Hf0.5Zr0.5O2/SiO2 on a (001)-oriented silicon substrate, Si atom (bonded to 4 O at 1.60 to 1.68 Å; 2.2 Å from the defect's centre; 1.0 Å into the amorphous SiO2 from the SiO2/Hf0.5Zr0.5O2 interface nearest the channel's lower face) at interstitial H (charge +1; 1.0 Å into the amorphous Hf0.5Zr0.5O2 from the SiO2/Hf0.5Zr0.5O2 interface nearest the channel's lower face) in a stack | HSE (remark: one small model of the interface) | Si IAO charge (ground state) 1.79 e
C-type Y2O3, defect pair of an Y vacancy and Y-site Zr, charge -1, spin 1/2, on the Y site with 6 O at a mean 2.28 Å and the Y site with 6 O at a mean 2.28 Å, about C1 symmetry, nucleus: Zr with 6 O at 1.98 to 2.28 Å, part of the defect, 5.71 Å from the atom with the most spin | r2SCAN on HSE06 geometries (remark: this charge is never the stable one; the isotropic part lacks core polarization; in a test radical the isotropic part was over 25% off the all-electron value) | axial hyperfine parameter b of ⁹¹Zr (defined by A∥ = a + 2b) -0.03 MHz
amorphous In-Ga-Zn oxide (In:Ga:Zn = 1:1:4), Zn atom (bonded to 4 O; 3.98 Å from the defect) at an O vacancy holding one H (charge +1; as H on metal; the missing O was bonded to 1 In and 2 Zn; nearest metals Zn at 1.7 Å, Zn at 1.7 Å, Zn at 2.8 Å, In at 3.0 Å and In at 3.3 Å) | LAK on r2SCAN geometries (remark: such values missed their lab check; a learned potential made the glass; includes a lasting rearrangement of the glass) | ⁶⁷Zn NQCC (C_Q) 24.1 MHz
Pb2ZrTiO6 [R3m], Au at an interstitial site | DD-RSH-CAM (remark: a lower state may be missing; spin-orbit coupling matters here, and is left out; less sure for a partly filled d or f shell; an unsure finite-size correction; this method missed its lab check) | (5+/3+) CTL above the VBM 0.69 eV | (5+/3+) CTL below the CBM 3.72 eV
Sc-W co-doped m-ZrO2 (P21/c), 12.5 cat% Sc and 6.25 cat% W, cell and ions relaxed to zero stress, single Zr26Sc4W2O64 SQS cell | DFT-LDA | orientationally averaged static dielectric constant, clamped cell 20.3 | minimum principal value of the static relative permittivity tensor at fixed strain 16.5 | intermediate principal static dielectric constant at constant strain 21.1 | largest principal static relative permittivity ε^S 23.4
SiBr4 + PH3 → PH2SiBr3 + HBr (gas-phase protonolysis) | ωB97M-V//ωB97X-D3(BJ) | heat of reaction ΔH at 298 K 55.6 kJ/mol | reaction Gibbs free energy (T = 100 °C, p = 1 bar) 49.1 kJ/mol | reaction Gibbs free energy (T = 200 °C, p = 1 bar) 47.1 kJ/mol | reaction Gibbs free energy (T = 300 °C, p = 1 bar) 44.9 kJ/mol | reaction Gibbs free energy (T = 400 °C, p = 1 bar) 42.6 kJ/mol
bare Al(100), one impact of a neutral 25 eV Ar atom, incident along the normal, on a line that passes 1.06 Å from Al at the top and 1.96 Å from Al at the top, slab at 0 K | r2SCAN molecular dynamics (remark: one trajectory, not a mean) | kinetic energy of the remaining atoms at the end of the simulation (346 fs) 3.72 eV | potential energy change at the end of the simulation (346 fs) 5.23 eV | energy transferred to the surrounding solid, modelled by damping, over the full 346 fs trajectory 14.62 eV
Re_2 cluster supported on a MoSe2 monolayer | r2SCAN+rVV10 (remark: this method missed its lab check; reactions weren't searched for, so a lower one may exist) | energy of the configuration with broken surface bonds relative to the lowest-energy intact one -3.29 eV